{"compound": "amorphous form of InGaZnO4", "system": "O atom (neighbours Ga at 1.88 Å (which has 4 O), In at 2.06 Å (5 O), In at 2.10 Å (5 O); 2.52 Å from the defect) at an O vacancy holding one H (charge -1; as H on metal; the missing O was bonded to 1 In, 1 Ga and 1 Zn; nearest metals In at 1.9 Å, Ga at 2.1 Å, Zn at 2.1 Å, Ga at 2.8 Å and Ga at 3.2 Å)", "method": "r2SCAN", "remark": "such values missed their lab check; a learned potential made the glass; it may ionize in a larger cell; metals trap two of the electrons, and in HSE06 such forms are almost never as stable as charge +1", "electric quadrupole coupling constant C_Q of the O-17 nucleus [MHz]": 4.92, "electric field gradient asymmetry parameter": 0.27}